Simulation summary

r2SCAN meta-GGA run on Fe15Si (Pm-3m) finished: Fe 3d contribution to N(E_F) in states per eV per Fe atom = 0.45, Si 3p contribution to N(E_F) in states per eV per Si atom = 0.22